We ran HSE06 on an N vacancy near the interface of SiO2 on the polar faces of Al0.25Ga0.75N (5.8 Å into the Al0.25Ga0.75N from interface 2, the N face, (000-1), of Al0.25Ga0.75N against SiO2, at a site bonded to 2 Al + 2 Ga) (remark: one site in one model) and found that its net spin moment, q = +3 is 0.00 μB and its shortest distance between Ga atoms on opposite sides of the vacancy, charge state +3 is 3.81 Å.
We ran PBEsol on Si diffusion along the Σ5 (001) twist grain boundary in bcc W (remark: the same calculation in r2SCAN missed its lab check) and found that its segregation energy, E_seg, with respect to the most stable bulk site in W (negative for attraction) is -1.41 eV.
We ran r²SCAN + Kubo-Greenwood on PBEsol geometries on chemical (antisite) disorder in tetragonal molybdenum disilicide (#139) (LRO parameter S = 0.50 (S = 1 ordered, S = 0 random), ferromagnetic starting moments, static lattice, direction-averaged, two-current model with spin channels in parallel) (remark: not checked against measurements; the true value may be far higher, owing to localization; the host has few or slow carriers, so it may be off severalfold; run without spin, though such a defect may be magnetic; the lattice partly rebuilt itself on relaxing; a cell changed shape, which a film might not allow; this functional tends to overestimate metals' moments; relaxed without spin) and found that its residual (zero-temperature) resistivity is 309 μΩ cm.
When a Zn atom (bonded to 5 O; to 4 O without the defect; 3.44 Å from the defect) at interstitial H (charge -1; as a hydroxyl; nearest metals Zn at 2.4 Å, In at 2.5 Å, Zn at 2.6 Å, In at 2.7 Å and Zn at 2.7 Å) in amorphous indium zinc oxide with an atomic In:Zn ratio of 1:2 is calculated with LAK on r²SCAN geometries (remark: such values missed their lab check; a learned potential made the glass; it may ionize in a larger cell; metals trap two of the electrons, and in HSE06 such forms are almost never as stable as charge +1), the ⁶⁷Zn NMR quadrupolar coupling parameter C_Q is 14.5 MHz.
We ran PBE0-D3(BJ)/SMD//B3LYP-D4 with no outer waters and a literature proton hydration energy on the aqueous equilibrium [Cr(C2HO4)(H2O)4]²⁺ ⇌ [Cr(C2O4)(H2O)4]⁺ + H⁺ (ligand, in any protonation state: oxalate) (remark: the same calculation in ωB97M-V/SMD missed its lab check; the method's mean absolute error on like measurements is 4.1 log units) and found that its pKa value at 25 °C is -8.7.
We ran r²SCAN + T-matrix and Boltzmann transport on cobalt incorporated on the indium sublattice (Co_In) in bixbyite indium(III) oxide (S6-symmetric In site, q = +1, 1 unpaired electron(s), no free-carrier scattering, 1×10²⁰ cm⁻³) (remark: this method missed its lab check on dopants that give free carriers; the defect's scattering is probably a little low; leaves out scattering by the defect's spin or reorientation; the change in the bonds probably reaches beyond the atoms calculated) and found that its lattice thermal conductivity reduction at 300 K is 6.4 % and its additional thermal resistivity at 300 K is 5.1 m K/kW.
When the band of the antisymmetric Si-N stretch of NH bonded to two Si (mixed with the bend of NH bonded to two Si; 9 modes per cell) on β-Si3N4(0001) with 6.0 Cl and 6.0 NH per nm² (cell area 1.5 nm²) is calculated with rev-vdW-DF2 (remark: such values missed their lab check in r2SCAN+rVV10), the harmonic freq. (intensity-weighted avg.) is 942 cm-1.
We ran r²SCAN+rVV10 on a short-circuited Al(111)/wurtzite Al0.67Sc0.33N(0001)/Al(111) capacitor (8 cation planes thick, ordered alloy with zigzag chains of the rarer cation, fcc Al strained to fit the film, abrupt single-domain model, polarized from bottom to top, with one N moved from the film's outermost layer into the electrode at the bottom interface, one per 55 Å², neutral cell, planes counted from the interface that the polarization points away from) (remark: not checked against measurements; an electrode reconstructed) and found that its local density of states at the Fermi energy in cation plane 7 is 0.0070 per eV per cation and its local density of states at the Fermi energy in cation plane 8 is 0.045 per eV per cation.
When Ni_i in amorphous Si4O5N2 (+1 charge state, Fermi level at the middle of the gap, averaged over supercells using the most stable site in each) is calculated with DD-PBE0 on r²SCAN geometries (remark: not checked against measurements; a learned potential made the glass), the solution energy relative to a free Ni atom is -2.24 eV.
When the gas-phase dissociation MnCp(CO)(OH2) → MnCp(CO) + H2O is calculated with ωB97M-V//ωB97X-D3(BJ) (remark: not checked against measurements; a ground state's spin is unsure), the bond cleavage energy at 0 K is 0.30 eV.
We ran r2SCAN on niobium incorporated on the gallium sublattice (Nb_Ga) in monoclinic ordered Ga0.125Al0.875N (#8) (ordered alloy) and found that its Bader charge of the Nb atom in charge state +2 is 2.42 e, its Bader charge of the Nb atom in charge state +1 is 2.09 e, its Bader charge of the Nb atom in charge state 0 is 1.73 e and its Bader charge of the Nb atom in charge state -1 is 1.30 e.
When an O atom (bonded to 1 Ga and 3 Zn; 3.50 Å from the defect) at an O vacancy holding one H (charge +1; as H on metal; the missing O was bonded to 2 Ga and 1 Zn; nearest metals Ga at 1.7 Å, Zn at 2.1 Å, Ga at 2.4 Å, Zn at 3.5 Å and Zn at 3.6 Å) in amorphous In-Ga-Zn oxide (In:Ga:Zn = 1:1:2) is calculated with HSE06 on r²SCAN geometries (remark: such values missed their lab check; a learned potential made the glass), the electric quadrupole coupling constant C_Q of the O-17 nucleus is -3.59 MHz.
When aluminum incorporated on the yttrium sublattice (Al_Y) in cubic yttria (charge -1, spin 1/2, on the Y site with 6 O at a mean 2.28 Å, about C1 symmetry, nucleus: O with 4 Y at 2.21 to 2.28 Å, 4.14 Å from the atom with the most spin) is calculated with PBEsol on HSE06 geometries (remark: the sign means little, as η is near 1), the nuclear quadrupole coupling constant of ¹⁷O is -0.83 MHz.
When an unsupported 1.11-nm-thick nanosheet with (001) faces, made of tetragonal Al3Hf (#139) (tI8 D0₂₂ lattice, 5 layers thick, both surfaces Al-terminated) is calculated with RPBE on rescaled r²SCAN geometries (remark: this method missed its lab check on elements' work functions), the workfunction ϕ is 4.21 eV.
When substitutional Sc on an Hf site near the amorphous HfO2/amorphous SiO2 interface (distance to interface 2 = 0.0 Å, in a-HfO2, O coordination number 7) is calculated with r2SCAN (remark: one site in one model; shallow levels aren't counted; a charge that is stable in HSE06 wasn't tried in r2SCAN), the stable defect charge from VBM to CBM of amorphous HfO2 is -1 e.
When a hydrogen–silicon defect pair (H_i–Si_Zn) in zinc oxide (spin state with total moment 1 μB for defect charge +2 and 0 μB for defect charge +1) is calculated with DD-r²SCAN (remark: one charge is never the lowest (negative U); the pair isn't bound at some charges; such values missed their lab check), the E_rel (q = +2, from the q = +1 geometry) is 1.53 eV, the Huang–Rhys S of the final charge state +2 after a vertical transition at the geometry of charge state +1 is 36, the effective harmonic phonon energy of the q = +2 potential energy curve in the +2/+1 configuration coordinate diagram is 41 meV, the E_rel (q = +1, from the q = +2 geometry) is 1.35 eV, the Huang–Rhys S of the final charge state +1 after a vertical transition at the geometry of charge state +2 is 24 and the effective harmonic phonon energy of the q = +1 potential energy curve in the +2/+1 configuration coordinate diagram is 55 meV.
We ran r²SCAN + one-dimensional multiphonon theory with HSE06 coupling on an oxygen–aluminum defect pair (O_i–Al_Ga) in monoclinic IGZO (#10) (ordered-cation model, N↑ − N↓ equivalent to 1 μB at q = +1 and 0 μB at q = 0) (remark: one charge would lose its carrier to a band; from an extrapolated curve; other routes probably dominate; such values missed their lab check badly, and real capture can be far faster) and found that its σ_n (direct multiphonon, 300 K, q = +1) is 1.6e-22 cm².
We ran HSE06 on a beryllium–boron defect pair (Be_Si–B_C) in 4H-silicon carbide (4H polytype, charge 0, spin 1/2, on the hexagonal site of Si and the quasi-cubic site of C, about Cs symmetry, nucleus: Be with 3 C at 1.77 to 1.82 Å, part of the defect, 2.44 Å from the atom with the most spin) (remark: this charge is never the stable one; probably depends on the cell's size) and found that its principal hyperfine value of Be-9, smallest in magnitude is 0.59 MHz, its intermediate-magnitude principal ⁹Be hyperfine value is 2.39 MHz and its ⁹Be hyperfine eigenvalue with the largest magnitude is 2.81 MHz.
We ran ωB97M-V/SMD//B3LYP-D4 on the aqueous Hf(OH)3-OHf(OH)3 + HF2⁻ reaction (Hf–O cleavage, HfO2 cluster model) (with 3 extra explicit water molecules and 1 M etchant, route where the new group first attaches to the metal) (remark: this method missed its lab check; includes the metal's uptake of water; the metal may hold too few waters; forms with a further bridge, which can be much lower, were left out) and found that its G(product complex) − G(separated reactants) at 25 °C is -164.9 kJ mol⁻¹.
When an ordered monolayer of the carboxylic acid C12H25NO2 (R-COOH → RCOO* + H*, R = 11-aminoundecyl, H* on a surface anion) on unmodified AlN (10-10) surface (packing density 3.24 molecules/nm², 1 per supercell) is calculated with rev-vdW-DF2 (remark: not checked against measurements), the reaction energy per molecule relative to the uncoated surface and gas-phase molecules (negative = favorable) is -5.43 eV and the ΔE_rxn per unit area (vs uncoated surface + gas, negative if exothermic) is -17.6 eV/nm².
We ran RPBE//rev-vdW-DF2 on the reaction Ti(N(CH3)2)2(HCl)N* → Ti(N(CH3)2)2N* + HCl* on N/Ti-terminated TiN(100) (remark: only an estimate, as no saddle converged; a reactant or product has no intact minimum) and found that its transition-state energy relative to the adsorbed reactant is 0.54 eV.
We ran PW6B95-D3(BJ)//ωB97X-D3(BJ) on the initial complex formed between Al(C2H5)2I and HI in the gas phase before protolytic cleavage to Al(C2H5)I2 and C2H6 (total electron spin 0) (remark: not checked against measurements) and found that its relative enthalpy at 298 K (vs. separated reactants) is -27.7 kJ mol⁻¹.
We ran r2SCAN on an ordered alloy formed by replacing 1 out of every 16 Ge atoms with C in germanium (#227) (F-43m Ge15C cell, zero net charge, [111] tensile loading, transverse and shear stresses relaxed) and found that its elastic strain energy per atom under a tensile strain of 1% is 1.0 meV per atom, its elastic strain energy per atom under a tensile strain of 2.5% is 6.0 meV per atom, its elastic strain energy per atom under a tensile strain of 5% is 23.4 meV per atom, its elastic strain energy per atom under a tensile strain of 7.5% is 50.4 meV per atom, its elastic strain energy per atom under a tensile strain of 10% is 84.3 meV per atom and its elastic strain energy per atom under a tensile strain of 12.5% is 121.3 meV per atom.
When platinum replacing one tantalum atom 3.3 Å below the nitrogen-terminated (10-11) face of ε-phase TaN is calculated with RPBE on rescaled rev-vdW-DF2 geometries (remark: the same calculation in rev-vdW-DF2 missed its lab check on pure metals), the substitution energy E_sub (Pt on the Ta site, elemental solid reference states) is 3.71 eV.
When an In monomer at a close-packed step on Ag(100) is calculated with transition-state theory on r²SCAN+rVV10 (remark: this method missed its lab check on barriers), the intralayer hop rate per path on the terrace, 25 °C is 2.1e+06 s⁻¹, the intralayer hop rate per path on the terrace, 100 °C is 3.5e+07 s⁻¹, the intralayer hop rate per path on the terrace, 250 °C is 8.4e+08 s⁻¹ and the intralayer hop rate per path on the terrace, 400 °C is 4.9e+09 s⁻¹.
We ran r²SCAN ΔSCF on an O atom (of a hydroxyl; neighbours Ga at 1.86 Å (which has 4 O), Ga at 1.90 Å (4 O); H at 0.999 Å; 1.0 Å from the defect) at interstitial H (charge -1; as a hydroxyl; nearest metals Ga at 2.4 Å, Ga at 2.5 Å, Ga at 2.5 Å, In at 2.9 Å and Ga at 3.2 Å) in amorphous indium gallium oxide with an atomic In:Ga ratio of 1:2 (remark: a learned potential made the glass; metals trap two of the electrons, and in HSE06 such forms are almost never as stable as charge +1; without the cell's charged background, about 0.2 eV higher per unit of positive charge) and found that its O 1s core-level binding energy shift relative to the O average in the defect-free film is 0.75 eV.
We ran r2SCAN on technetium incorporated on the aluminum sublattice (Tc_Al) in corundum (aluminum oxide) (lowest-energy structure taken separately for each charge) (remark: the supercell may bias an open shell's anisotropy; not checked against measurements) and found that its strain derivative of the defect formation energy, dE_f/dε, for biaxial tension in the (001) plane, q = +1, E_F at the VBM is -105 meV/% and its formation energy change per unit tensile strain under [100] uniaxial stress, q = +1, E_F at the valence band maximum is -37 meV/%.
We ran r2SCAN on cubic zinc telluride (#216) (under [110] uniaxial tensile stress) (remark: on a k-mesh that may miss the band edges) and found that its calculated energy gap E_g at tensile strain ε = 27.5% is 0.56 eV, its calculated energy gap E_g at tensile strain ε = 30% is 0.45 eV and its calculated energy gap E_g at tensile strain ε = 32.5% is 0.35 eV.
When layered hexagonal (held flat) AlN with Be on 16.7% of the cation sites and Sn on 16.7% of the cation sites (stress-free, one quasi-random Al32Be8Sn8N48 cell) is calculated with PBEsol (remark: not checked against measurements), the a-axis lattice parameter is 3.283 Å and the c is 4.428 Å.
When the vapor-phase conversion of SiHCl3 and Ga(CH3)3 into SiCl3CH3 and GaH(CH3)2 by exchange of ligands is calculated with ωB97M-V//ωB97X-D3(BJ) (remark: not checked against measurements), the heat of reaction ΔH at 298 K is -32.1 kJ mol⁻¹, the reaction Gibbs energy Δ_rG at 100 °C and 1 bar is -30.8 kJ mol⁻¹, the reaction Gibbs energy Δ_rG at 200 °C and 1 bar is -31.0 kJ mol⁻¹, the reaction Gibbs energy Δ_rG at 300 °C and 1 bar is -31.3 kJ mol⁻¹ and the reaction Gibbs energy Δ_rG at 400 °C and 1 bar is -31.6 kJ mol⁻¹.
We ran HSE06 on a nitrogen–tin defect pair (N_i–Sn_Hf) in monoclinic hafnia (charge +2, spin 1/2, about C1 symmetry, nucleus: Sn with 6 O at 2.03 to 2.29 Å, part of the defect, 3.3 Å from the atom with the most spin) (remark: the isotropic part lacks core polarization) and found that its a_iso(¹¹⁹Sn) is -39.1 MHz and its anisotropic ¹¹⁹Sn hyperfine coupling constant b (A∥ = a + 2b) is -4.89 MHz.
We ran r²SCAN-D4/SMD//B3LYP-D4 on the aqueous cleavage of the Ge-O bond of Ge(SiH3)3-OH (a cluster model of SiGe) by F⁻ (3 further explicit waters, etchant at 1 mol/L, associative path) (remark: this method missed its lab check; in ωB97M-V/SMD it lies below a neighboring minimum, so is no barrier from that side) and found that its ΔG‡(TS2, H transfer) measured from the separated reactants at 25 °C is 60.1 kJ mol⁻¹ and its Gibbs free energy change from the isolated reactants to the third transition state (coupled Ge-O cleavage and H transfer) at 25 °C is 69.2 kJ mol⁻¹.